When a free-standing (110) film of 8 cation layers cut from polar orthorhombic (Pca21) HfO2 (polar axis c, with 3 HF taken up on each face per 36 Å² cell) is calculated with one-shot HSE06 on r2SCAN+rVV10 orbitals and geometries (remark: not checked against measurements), the specific surface energy (mean of both faces, relative to the crystal and free HF at 0 K) is -0.96 J m-2, the relative energy (references: bulk monoclinic P21/c and free HF, 0 K) is -200.5 meV per cation, the relative energy of the parent bulk polymorph, referenced to bulk monoclinic P21/c is 71.9 meV per cation and the integral adsorption energy per HF, starting from the uncovered film (negative for exothermic uptake) is -1.996 eV.
When an isolated slab with 6 metal-atom layers built from bulk P21/c ZrO2 in the (001) orientation (per face and per 27 Å² cell: 1 O exchanged, each for 2 Cl) is calculated with PBEsol on r2SCAN+rVV10 geometries (remark: not checked against measurements), the specific surface energy (mean of both faces, relative to the crystal and free HCl and H2O at 0 K) is 0.60 J m-2, the energy above the monoclinic bulk (space group P21/c), with HCl and H2O referenced to the free molecules at 0 K is 167.3 meV per cation, the reaction energy relative to the bare film per O replaced by 2 Cl, consuming HCl and releasing H2O (negative if favorable) is -1.588 eV and the absolute vacuum-level difference between the two surfaces is 0.00 eV.
We ran LDA on r2SCAN+rVV10 geometries on a free-standing (100) film of 7 cation layers cut from body-centred tetragonal (P42/mnm) GaN (indexed with a = 5.5 Å, b = 5.5 Å, c = 3.2 Å, no adsorbates) (remark: not checked against measurements) and found that its specific surface energy (mean of both faces) is 1.32 J m-2, its total energy with respect to the bulk wurtzite structure (space group P63mc) is 330.8 meV per cation, its energy of the crystal that it was cut from relative to the bulk wurtzite (P63mc) phase is 124.9 meV per cation and its absolute vacuum-level difference between the two surfaces is 0.00 eV.
When NiSi(001) (Pnma, #62) (outer planes as cut: Ni/Si/Si/Ni at depths of 0.0/0.6/1.5/2.1 Å, axes: 5.2 × 3.4 × 5.6 Å) is calculated with RPBE//rev-vdW-DF2 (remark: not checked against measurements), the specific surface energy is 2.12 J m-2.
We ran optB88-vdW//rev-vdW-DF2 on PtSi(201) (Pnma, #62) (outer planes as cut: Si/Si/Pt/PtSi at depths of 0.0/0.3/0.6/0.9 Å, axes: 5.7 × 3.6 × 6.0 Å) (remark: not checked against measurements) and found that its specific surface energy (at mid-range chemical potentials) is 1.59 J m-2.
We ran HSE06 on r2SCAN+rVV10 geometries on a free-standing fluorite (Fm-3m) CeO2(110) slab with 7 cation layers (adsorbate-free) (remark: not checked against measurements) and found that its specific surface energy (mean of both faces) is 1.18 J m-2, its energy relative to the bulk cubic (fluorite, Fm-3m) phase is 436.7 meV per cation and its absolute vacuum-level difference between the two surfaces is 0.00 eV.
We ran RPBE on rescaled PBEsol geometries on the (40-41) surface of Ru (P63/mmc) (unreconstructed, terrace ending in a close pair of planes, vicinal to (10-10), lowest-energy edge termination in PBEsol, whose least coordinated atom is Ru with 8 neighbours) (remark: not checked against measurements) and found that its specific surface energy is 2.76 J m-2.
When Ti5Si3(10-10) (P63/mcm, #193) (outer planes as cut: Ti2/Ti2Si2/Ti2/Ti2 at depths of 0.0/1.6/3.2/3.8 Å) is calculated with rev-vdW-DF2 (remark: not checked against measurements), the specific surface energy (at mid-range chemical potentials) is 2.84 J m-2, the specific surface energy (Si-poor limit) is 2.66 J m-2 and the specific surface energy (Si-rich limit) is 3.03 J m-2.
When an isolated slab with 8 metal-atom layers built from bulk P21/c Hf0.5Zr0.5O2 in the (011) orientation (alternate-plane Hf/Zr ordering, 1×2 lateral supercell, bare surfaces) is calculated with r2SCAN+rVV10 (remark: not checked against measurements), the specific surface energy (mean of both faces) is 1.89 J m-2, the excess energy over the monoclinic bulk crystal (space group P21/c) is 553.7 meV per cation and the absolute vacuum-level difference between the two surfaces is 0.00 eV.
When NbSi2(10-10) (P6422, #181) (outer planes as cut: Si2/Nb/Si2/Si at depths of 0.0/0.7/1.3/2.0 Å) is calculated with rev-vdW-DF2 (remark: not checked against measurements), the specific surface energy (at mid-range chemical potentials) is 2.43 J m-2, the specific surface energy (Si-poor limit) is 2.52 J m-2 and the specific surface energy (Si-rich limit) is 2.34 J m-2.
We ran r2SCAN+rVV10 on a free-standing (001) film of 6 cation layers cut from brookite (Pbca) TiO2 (indexed on a 9.2 × 5.4 × 5.1 Å cell, at +2% biaxial strain, bare) (remark: not checked against measurements) and found that its specific surface energy (mean of both faces, relative to the equally strained crystal) is 1.30 J m-2 and its absolute vacuum-level difference between the two surfaces is 0.00 eV.
We ran optB88-vdW//rev-vdW-DF2 on the (100) surface of IrSi (Pnma) (outer planes as cut: Ir2/Si/Si/Ir2 at depths of 0.0/1.0/1.8/2.8 Å, axes: 5.6 × 3.3 × 6.3 Å) (remark: not checked against measurements) and found that its specific surface energy (at mid-range chemical potentials) is 3.00 J m-2.
We ran PBEsol on r2SCAN+rVV10 geometries on a free-standing (01-11) film of 6 cation layers cut from hexagonal (P-3m1) La2O3 (Miller indices referred to a 3.9 × 3.9 × 6.1 Å cell, 2×1 surface cell, 3 HCl adsorbed per 55 Å² cell on each surface) (remark: not checked against measurements) and found that its specific surface energy (mean of both faces, relative to the crystal and free HCl at 0 K) is -0.80 J m-2, its energy relative to the bulk hexagonal (P-3m1) phase and free HCl at 0 K is -228.8 meV per cation and its integral adsorption energy per HCl, starting from the uncovered film (negative for exothermic uptake) is -1.735 eV.
We ran rev-vdW-DF2 on WAl5(10-12) (P6322, #182) (outer planes as cut: Al2/AlW/Al2/Al2 at depths of 0.0/0.5/1.0/1.5 Å) (remark: not checked against measurements) and found that its specific surface energy (at mid-range chemical potentials) is 2.07 J m-2, its specific surface energy (Al-poor limit) is 2.08 J m-2 and its specific surface energy (Al-rich limit) is 2.05 J m-2.
When Al (Fm-3m) is measured, the mean surface energy is 1.08 J/m² (solid at melting point). When Al(335) (Fm-3m, #225) (off-cut from (111), not reconstructed) is calculated with PBEsol (remark: not checked against measurements), the specific surface energy is 1.10 J m-2.
When NiAl(201) (Pm-3m, #221) (unreconstructed stepped surface with Al-terminated (100) terraces, edge termination favoured by PBEsol at midpoint chemical potentials, minimum coordination number 8 (on Al), Al-deficient by 0.5 atoms per period vs. bulk and terraces) is calculated with RPBE on rescaled PBEsol geometries (remark: not checked against measurements), the specific surface energy (chemical potentials midway between the pure elements' limits) is 1.66 J m-2.
When the (375) surface of CoSi2 (fluorite structure, unreconstructed, terrace ending in a whole Si-Co-Si layer, vicinal to (111), second lowest-energy edge termination in PBEsol at midway chemical potentials, whose least coordinated atom is Si with 5 neighbours, stoichiometric) is calculated with RPBE on rescaled PBEsol geometries (remark: not checked against measurements), the specific surface energy is 1.64 J m-2.
When RhSi(101) (Pnma, #62) (outer planes as cut: Si/Si/Si/Rh2 at depths of 0.0/1.1/1.6/1.8 Å, axes: 5.6 × 3.1 × 6.4 Å) is calculated with rev-vdW-DF2 (remark: not checked against measurements), the specific surface energy (at mid-range chemical potentials) is 2.32 J m-2, the specific surface energy (Si-poor limit) is 2.63 J m-2 and the specific surface energy (Si-rich limit) is 2.02 J m-2.
When a freestanding rutile-type SnO2 (P42/mnm) nanosheet with (101) faces and a thickness of 6 cation layers (under +2% biaxial strain, clean surfaces) is calculated with LDA on r2SCAN+rVV10 geometries (remark: not checked against measurements), the specific surface energy (mean of both faces, relative to the equally strained crystal) is 1.83 J m-2, the energy relative to the bulk rutile (P42/mnm) phase without strain is 578.6 meV per cation, the energy of the equally strained crystal that it was cut from relative to the bulk rutile (P42/mnm) phase without strain is 39.0 meV per cation and the absolute vacuum-level difference between the two surfaces is 0.00 eV.
When the (7 7 -2) face of Mo (Im-3m, #229) (off-cut from (110), not reconstructed) is calculated with RPBE on rescaled PBEsol geometries (remark: not checked against measurements), the specific surface energy is 2.82 J m-2.
We ran r2SCAN on r2SCAN+rVV10 geometries on free-standing GeO2(001) (α-PbO2-type parent phase, Pbcn, No. 60, thickness of 4 cation layers) (indexed with a = 4.3 Å, b = 5.3 Å, c = 4.8 Å, no adsorbates) (remark: not checked against measurements; it may have no barrier to the lower form; only metastable) and found that its specific surface energy (mean of both faces) is 1.71 J m-2, its energy relative to bulk rutile (P42/mnm) is 721.7 meV per cation and its absolute vacuum-level difference between the two surfaces is 0.00 eV.